Computed values

Crystal; System; Method; Remark; Result
gas-phase abstraction Ni(acac)2 + OH → Ni(CH3C(O)CHC(CH2)O)(acac) + H2O; acac: acetylacetonate; ωB97M-V//ωB97X-D3(BJ); "this method missed its lab check on activation energies; a ground state's spin is unsure"; activation enthalpy at 298 K (from separated reactants, quartet path) -7.9 kJ/mol
formation of BBr2SiBrCl2 from BBr3 and SiCl2 via gas-phase insertion; -; CCSD(T)//ωB97X-D3(BJ); "the same calculation in ωB97M-V missed its lab check on activation energies; its basis overbinds saddles with such heavy atoms, so the barrier is probably too low"; activation enthalpy at 298 K (from separated reactants, singlet path) 0.0 kJ/mol
gas-phase reaction Si(CH3)3(N(C(CH3)(NCH(CH3)2))(CH(CH3)2)) → CH3CH(CH3)NC(CH3)NC(CH3)CH3 + SiH(CH3)3; -; ωB97M-V//PBE0-D3(BJ); this method missed its lab check on main-group barriers; activation enthalpy at 298 K (one step) 240.9 kJ/mol
gas-phase reaction Sb(vinyl)3 → SbH(vinyl)2 + C2H2; -; ωB97M(2)//PBE0-D3(BJ); not checked against measurements; activation enthalpy at 298 K (one step) 310.7 kJ/mol